{"compound": "CoCp2 adsorbed on amorphous SiO2 with 4.1 OH per nm²", "system": "adsorbed as the whole molecule, 0.69 per square nanometre", "method": "RPBE-D3//r²SCAN+rVV10", "remark": "the same calculation in r2SCAN+rVV10 missed its lab check; one small patch, and a learned potential made the glass; the surface is metastable, as it has a lower form", "adsorption energy (negative if bound) [eV]": -0.88}
{"compound": "BCl3 adsorption on fluorinated monoclinic HfO2(001), bridging F coverage 7.6 nm⁻²", "system": "adsorbed as the whole molecule, 0.95 per square nanometre", "method": "RPBE-D3//r²SCAN+rVV10", "remark": "not checked against measurements; partly dissociated, with a bond stretched by over 18%; one of several forms of this termination; the surface is metastable, as it has a lower form", "adsorption energy (negative if bound) [eV]": -0.91}
{"compound": "MgCp2 adsorbed on Ir(111), with a quarter layer of O in fcc hollows (2×2)", "system": "coverage 0.98 per nm², intact", "method": "r²SCAN+rVV10", "remark": "not checked against measurements; partly dissociated, with a bond stretched by over 18%", "adsorption energy (negative if bound) [eV]": -2.35}
{"compound": "Zr(NEtMe)4 adsorbed on Si(100)-(2×1), with one F on each dimer atom", "system": "coverage 0.42 per nm², intact", "method": "ωB97M-V//r²SCAN+rVV10", "remark": "not checked against measurements; partly dissociated, with a bond stretched by over 18%; at best metastable, as a reacted form is lower in r2SCAN+rVV10", "adsorption energy (negative if bound) [eV]": -1.77}
{"compound": "SbBr3-adsorbed hydroxylated α-Al2O3 (0001) surface, 15.3 bridging OH groups/nm²", "system": "adsorbed as the whole molecule, 0.73 per square nanometre", "method": "rev-vdW-DF2//r²SCAN+rVV10", "remark": "not checked against measurements", "adsorption energy (negative if bound) [eV]": -1.31}
{"compound": "MoCl5 on C2H5-precovered Mo(110) (3.6 C2H5/nm²)", "system": "simulation cell of 1.12 nm² in the surface plane", "method": "rev-vdW-DF2", "remark": "this method missed its lab check on clean surfaces; the layer rearranges into a higher form than its reference, and a lower one may exist; it may split as it lands", "adsorption energy (negative if bound) [eV]": -5.79}
{"compound": "CO on Ru(0001)", "method": "r²SCAN+rVV10//rev-vdW-DF2", "remark": "the same calculation in rev-vdW-DF2 missed its lab check", "adsorption energy (negative if bound) [eV]": -2.22, "formation energy (against CH4(g), H2O(g) and H2(g)) [eV]": 0.85}